Computed values

Within PBEsol, calcium zinc silicide (CaZnSi) [P4/nmm] is found to have a resistivity times mean free path, ρλ (in the basal plane) of 30.49 10⁻¹⁶ Ω m², a resistivity times mean free path, ρλ (along c) of 73.14 10⁻¹⁶ Ω m², a Poisson's ratio (Hill average) of 0.224, a longitudinal speed of sound in a polycrystal of 5.581 km/s, a transverse speed of sound in a polycrystal of 3.328 km/s and an elastic Debye temperature of 405.2 K. BaCuSi2 [R-3m] was studied in PBEsol, where its resistivity times mean free path, ρλ (in the basal plane) equals 16.57 10⁻¹⁶ Ω m², its resistivity times mean free path, ρλ (along c) equals 26.46 10⁻¹⁶ Ω m², its Poisson's ratio (Hill average) equals 0.287, its longitudinal speed of sound in a polycrystal equals 4.808 km/s, its transverse speed of sound in a polycrystal equals 2.627 km/s and its elastic Debye temperature equals 317.1 K. Within PBEsol, BaSrPd2P2 [P-3m1] is found to have a resistivity times mean free path, ρλ (in the basal plane) of 11.56 10⁻¹⁶ Ω m², a Poisson's ratio (Hill average) of 0.321, a longitudinal speed of sound in a polycrystal of 4.458 km/s, a transverse speed of sound in a polycrystal of 2.288 km/s and an elastic Debye temperature of 270.4 K. yttrium silver copper silicide (YAgCuSi2) [I-4m2] was studied in PBEsol, where its resistivity times mean free path, ρλ (in the basal plane) equals 19.78 10⁻¹⁶ Ω m², its resistivity times mean free path, ρλ (along c) equals 20.38 10⁻¹⁶ Ω m², its Poisson's ratio (Hill average) equals 0.261, its longitudinal speed of sound in a polycrystal equals 5.770 km/s, its transverse speed of sound in a polycrystal equals 3.281 km/s and its elastic Debye temperature equals 425.7 K.